DFT results

* Se (space group Pm-3m): r2SCAN+D3(BJ) mass density 5.995 g/cm³, ⟨dNN⟩ 2.797 Å, a 2.797 Å, closest interatomic contact involving selenium 2.797 Å; vs experimental value: Se (hexagonal (metallic), P3121): density = 4.79 g/cm³
* SnPt2S2Te3Se, sheet, +2.4% uniaxial strain along the shortest lattice vector, other dimensions fixed: r2SCAN meta-GGA harmonic average of the effective mass of holes over crystal directions 0.885 m_e, strain energy Es 5.384 meV atom⁻¹, uniaxial stress as force per unit width (positive for tension) 1.726 N/m
* ordered Cs0.5K0.5NbO3 (space group P4/mmm): MACE-MPA-0 (machine-learned potential) frequency of the lowest Γ-point optical mode (negative values denote imaginary frequencies) -295.4 1/cm
* perovskite thallium manganese fluoride: MACE-MPA-0 (machine-learned potential) (remark: not the ground state) mean atomic volume 16.2 Å^3/atom
* CoNb3S6 (space group P6_322), (0001)-plane biaxial strain: -1.5%: SevenNet-0 (machine-learned potential) mean atomic volume 16.6 Å^3/atom
* A15 Nb3Au, ε_[111] = -3%, uniaxial: DFT (PBEsol) strain energy Es 6.796 meV atom⁻¹, stress along the uniaxial loading direction (positive for tension) -4.280 GPa
* SnPbBr4 (space group P2/m), [010]–[001] shear strain: +5.4%: SCAN calculated band-gap energy 2.26 eV
* ZrTa2N3 (space group C2/m), ε_[001] = +0.75%, uniaxial: DFT (PBE) density of states within about 0.4 eV of the Fermi energy 0.393 states/eV per atom, strain energy Es 0.660 meV atom⁻¹, stress along the uniaxial loading direction (positive for tension) 2.550 GPa
* Y3LuO6 (space group R3): DFT (PBE) mean atomic volume 14.5 Å^3/atom
* Nb2TiVO8 (space group Cm): r2SCAN meta-GGA magnetic moment per atom 0.19 μB/atom
* tetragonal barium titanate: GW (G₀W₀@LDA) calculated band-gap energy 3.35 eV; vs experimental value: band gap = 3.2 eV (tetragonal, approximate)
* AuIn (space group P3m1): DFT-LDA density of states within about 0.4 eV of the Fermi energy 0.344 states/eV per atom
* La2YScO6 (space group P3m1): r2SCAN meta-GGA electron effective mass m* 1.31 m_e
* RuCo3Si4 (space group R3), [0001]–[1-100] shear strain: +1.5%: DFT (PBEsol) ⟨dNN⟩ 2.306 Å, shortest Si–X distance (X in the first shell) 2.283 Å, maximum first-shell Si–neighbour separation r_max 2.878 Å
* bcc sodium, under an applied pressure of 4 GPa: WC density of states within about 0.2 eV of the Fermi energy 0.395 states/eV per atom, Fermi-surface average of vF 11.35 10⁵ m/s, orientationally averaged unscreened plasma frequency 6.803 eV, (ρλ)_avg over directions 11.67 10⁻¹⁶ Ω m²; vs experimental value: Na (bcc, Im-3m) at ambient pressure: plasma energy = 5.71 eV (optical)
* ordered Ga0.25Al0.5In0.25N (space group Pmm2): PBE+D3(BJ) mean atomic volume 12.7 Å^3/atom
* Ti2CoCu (space group Pm): DFT (PBEsol) density of states within about 0.2 eV of the Fermi energy 0.943 states/eV per atom, Fermi-surface average of vF 2.310 10⁵ m/s
* Al3B5N8 (space group Imm2), under an applied pressure of 1.5 GPa: MACE-MPA-0+D3(BJ) (machine-learned potential) mean atomic volume 8.9 Å^3/atom
* GaAlO3 (space group Cm), +0.75% biaxial strain in the (100) plane: DFT (PBEsol) a 11.98 Å, lattice constant b 3.005 Å, unit-cell parameter c 5.765 Å, mass density 4.776 g/cm³, ⟨dNN⟩ 1.831 Å, shortest O–X distance (X in the first shell) 1.782 Å
* ordered LiTa0.5Nb0.5O3 (space group R-3), (0001)-plane biaxial strain: +0.8%: DFT (PBEsol) harmonic average of the effective mass of holes over crystal directions 1.712 m_e, strain energy Es 0.799 meV atom⁻¹, mean in-plane stress (negative in compression) 1.929 GPa
* Sr2SO5 (space group C2/m): r2SCAN meta-GGA (remark: doubtful: the result may have an error that comes from the set-up or the analysis) average distance from the Sr site to the atoms in its nearest-neighbour shell 2.499 Å
* ordered PbZr0.5Ti0.5O3 (space group P4mm): BLYP (remark: doubtful: it relaxed to a cell whose proportions differ from the given one's by over 8%) formation energy -2.65 eV atom⁻¹
* marcasite-type ruthenium diarsenide (space group Pnnm), under uniaxial strain of +1.5% in the [010] direction, other dimensions fixed: SevenNet-l3i5 (machine-learned potential) (remark: without LO-TO splitting) top zone-centre optical mode 284 1/cm
* Hg3Zn2SeTe4 (space group R3m), -1% biaxial strain in the (0001) plane: DFT (PBEsol) a 4.375 Å, unit-cell parameter c 54.81 Å, mass density 7.247 g/cm³, ⟨dNN⟩ 2.666 Å, shortest Te–X distance (X in the first shell) 2.616 Å, maximum first-shell Te–neighbour separation r_max 2.782 Å
* ordered Hf0.5Zr0.5SiO4 (space group I-4m2), under an applied pressure of 15 GPa: DFT (PBEsol) a 6.442 Å, unit-cell parameter c 5.876 Å, mass density 6.182 g/cm³, ⟨dNN⟩ 1.680 Å, shortest Hf–X distance (X in the first shell) 2.055 Å, maximum first-shell Hf–neighbour separation r_max 2.220 Å
* AlBN2 (space group Amm2): r2SCAN+rVV10 mean atomic volume 10.6 Å^3/atom
* AuAlSe2 (space group R3m): DFT (PBEsol) mean atomic volume 24.9 Å^3/atom
* PtNiGeSi (space group Pmn21): MACE-MPA-0 (machine-learned potential) formation energy -0.48 eV atom⁻¹
* TiCo (space group P-6m2): AM05 density of states within about 0.2 eV of the Fermi energy 1.380 states/eV per atom, Fermi-surface average of vF 2.224 10⁵ m/s
* LaB3C3 (space group R3m): DFT (PBEsol) formation energy -0.11 eV atom⁻¹
* Mn4HgPb (space group P-6m2), (10-10)-plane biaxial strain: +2.4%: DFT (PBEsol) unit-cell parameter c 5.591 Å, mass density 10.34 g/cm³, ⟨dNN⟩ 2.638 Å, shortest Hg–X distance (X in the first shell) 2.624 Å, maximum first-shell Hg–neighbour separation r_max 2.975 Å, lattice strain Δd/d0 of the (10-10) planes -1.670 %
* titanium nitride bromide (TiNBr), sheet: HSE06 hybrid DFT calculated band-gap energy 1.55 eV